{"formula": "(100) orthorhombic SrZn3 surface", "sg": "Pmmn, #59", "case": "t_film = 8.6 Å", "xc": "OFR2", "density of states N(E) averaged over approximately EF ± 0.2 eV [states/eV per atom]": 0.575}
{"formula": "(11-20) rhombohedral Sc2PBi surface", "sg": "R-3m, #166", "case": "t_film = 7.6 Å", "xc": "r²SCAN", "density of states N(E) averaged over approximately EF ± 0.2 eV [states/eV per atom]": 0.247}
{"formula": "(001) orthorhombic LaPd2Au surface", "sg": "Pmma, #51", "case": "t_film = 13.7 Å", "xc": "PBEsol", "density of states N(E) averaged over approximately EF ± 0.2 eV [states/eV per atom]": 0.430}
{"formula": "monoclinic Y3BiTe2", "sg": "C2/m, #12", "xc": "r²SCAN", "density of states N(E) averaged over approximately EF ± 0.2 eV [states/eV per atom]": 0.482}
{"formula": "(100) tetragonal Mg2LaPd2 surface", "sg": "I4/mmm, #139", "case": "t_film = 4.1 Å", "xc": "PBEsol", "density of states N(E) averaged over approximately EF ± 0.2 eV [states/eV per atom]": 0.505}
{"formula": "(0001) D024 ZrPd3 surface", "sg": "P63/mmc, #194", "case": "t_film = 6.9 Å", "xc": "PBEsol", "density of states N(E) averaged over approximately EF ± 0.2 eV [states/eV per atom]": 0.358}
{"formula": "TaNi2Al5", "sg": "I4/mmm", "case": "(100) surface, 3.9 Å film", "xc": "SG4", "density of states N(E) averaged over approximately EF ± 0.2 eV [states/eV per atom]": 0.525}
{"formula": "(110) cubic NbWMo2 surface", "sg": "F-43m, #216", "case": "t_film = 9.0 Å", "xc": "HSE06", "remark": "doubtful", "density of states N(E) averaged over approximately EF ± 0.2 eV [states/eV per atom]": 0.563}
{"formula": "(11-20) rhombohedral Ag3Al surface", "sg": "R-3m, #166", "case": "t_film = 7.2 Å", "xc": "SG4", "density of states N(E) averaged over approximately EF ± 0.2 eV [states/eV per atom]": 0.270}
{"formula": "TiRu2Ni3Al4", "case": "(110) slab, thickness ≈ 8 Å, Pt substituted for the outermost Al", "xc": "PBEsol", "density of states N(E) averaged over approximately EF ± 0.2 eV [states/eV per atom]": 0.821}
{"formula": "(101) tetragonal Rh5Zn surface", "sg": "P4/mmm, #123", "case": "t_film = 5.2 Å", "xc": "EV93", "density of states N(E) averaged over approximately EF ± 0.2 eV [states/eV per atom]": 1.627}
{"formula": "(100) tetragonal ScPtIn2 surface", "sg": "I4/mmm, #139", "case": "t_film = 9.0 Å", "xc": "PBEsol", "remark": "doubtful", "density of states N(E) averaged over approximately EF ± 0.2 eV [states/eV per atom]": 0.543}
{"formula": "Mo2PtC", "sg": "P-3m1", "xc": "v2-sregTM", "density of states N(E) averaged over approximately EF ± 0.2 eV [states/eV per atom]": 0.731, "mean Fermi speed [10⁵ m/s]": 4.258}
{"formula": "(11-20) rhombohedral MgNi4P2 surface", "sg": "R-3m, #166", "case": "t_film = 3.8 Å", "xc": "SOGGA", "density of states N(E) averaged over approximately EF ± 0.2 eV [states/eV per atom]": 0.585}
{"formula": "tetragonal CoPtCu2", "sg": "P4mm, #99", "xc": "PBEsol+SOC", "density of states N(E) averaged over approximately EF ± 0.2 eV [states/eV per atom]": 0.711, "highest spin moment of any atom [μ_B]": 1.651, "largest absolute orbital contribution to an atom's magnetic moment [μ_B]": 0.056}
{"formula": "monoclinic Fe5Co4Ge", "sg": "C2/m, #12", "xc": "WC", "density of states N(E) averaged over approximately EF ± 0.2 eV [states/eV per atom]": 0.583, "near-EF spin polarization [%]": -32.35, "highest spin moment of any atom [μ_B]": 2.765}
{"formula": "Ru4Co", "case": "(0001) slab, roughly 11 Å in thickness, a {111} face of the cubic parent, outermost ruthenium substituted with iron", "xc": "r²SCAN", "density of states N(E) averaged over approximately EF ± 0.2 eV [states/eV per atom]": 1.431, "near-EF spin polarization [%]": -32.66, "highest spin moment of any atom [μ_B]": 3.185}
{"formula": "(11-20) hexagonal Hf4AuSnN2 surface", "sg": "P-6m2, #187", "case": "t_film = 8.1 Å", "xc": "HSE06", "density of states N(E) averaged over approximately EF ± 0.2 eV [states/eV per atom]": 0.364}
{"formula": "(10-10) hexagonal VCu2 surface", "sg": "P6/mmm, #191", "case": "t_film = 10.7 Å", "xc": "WC", "density of states N(E) averaged over approximately EF ± 0.2 eV [states/eV per atom]": 0.972}
{"formula": "(0001) trigonal Cu3In2 surface", "sg": "P-3m1, #164", "case": "t_film = 10.8 Å", "xc": "LDA", "remark": "doubtful", "density of states N(E) averaged over approximately EF ± 0.2 eV [states/eV per atom]": 0.447}
{"formula": "tetragonal PdAuIn4", "sg": "P4/mmm, #123", "xc": "LDA (VWN)", "density of states N(E) averaged over approximately EF ± 0.2 eV [states/eV per atom]": 0.353}
{"formula": "rhombohedral CaCu2Si", "sg": "R-3m, #166", "xc": "SCAN+rVV10", "density of states N(E) averaged over approximately EF ± 0.2 eV [states/eV per atom]": 0.322, "mean Fermi speed [10⁵ m/s]": 7.187}
{"formula": "rhombohedral La2PtAl", "sg": "R3m, #160", "xc": "LDA", "density of states N(E) averaged over approximately EF ± 0.2 eV [states/eV per atom]": 0.900, "mean Fermi speed [10⁵ m/s]": 2.931}
{"formula": "(010) orthorhombic AuAg5Zn6 surface", "sg": "Cmmm, #65", "case": "t_film = 6.6 Å", "xc": "vdW-DF2", "remark": "doubtful", "density of states N(E) averaged over approximately EF ± 0.2 eV [states/eV per atom]": 0.361}
{"formula": "(010) orthorhombic MgIn3Sn2 surface", "sg": "Cmmm, #65", "case": "t_film = 7.1 Å", "xc": "PBEsol", "remark": "doubtful", "density of states N(E) averaged over approximately EF ± 0.2 eV [states/eV per atom]": 0.560}
{"formula": "(010) orthorhombic Zr2ZnSi surface", "sg": "Amm2, #38", "case": "t_film = 7.6 Å", "xc": "rev-vdW-DF2", "density of states N(E) averaged over approximately EF ± 0.2 eV [states/eV per atom]": 0.867}
{"formula": "Al", "sg": "P4132", "case": "(001) surface, 6.9 Å film", "xc": "mBEEF", "density of states N(E) averaged over approximately EF ± 0.2 eV [states/eV per atom]": 0.431}
{"formula": "(010) monoclinic Zr3Ni2Si4 surface", "sg": "C2/m, #12", "case": "t_film = 7.8 Å", "xc": "HSE06", "density of states N(E) averaged over approximately EF ± 0.2 eV [states/eV per atom]": 0.295}
{"formula": "Sr4Sb2N", "case": "(100) film, about 10 Å thick (on the ordered crystal's own axes), with As for the outermost Sb", "xc": "AM05", "density of states N(E) averaged over approximately EF ± 0.2 eV [states/eV per atom]": 1.049}
{"formula": "(010) monoclinic Zr2Ti3Ge4 surface", "sg": "P21/c, #14", "case": "t_film = 13.8 Å", "xc": "HSEsol", "density of states N(E) averaged over approximately EF ± 0.2 eV [states/eV per atom]": 0.494}
{"formula": "VPt3", "sg": "P63/mmc", "case": "(0001) surface, 4.5 Å film", "xc": "PBEsol", "density of states N(E) averaged over approximately EF ± 0.2 eV [states/eV per atom]": 0.997, "near-EF spin polarization [%]": 7.66, "highest spin moment of any atom [μ_B]": 0.096}
{"formula": "trigonal Pt2ZnGe2", "sg": "P-3m1, #164", "xc": "HISS", "density of states N(E) averaged over approximately EF ± 0.2 eV [states/eV per atom]": 0.267}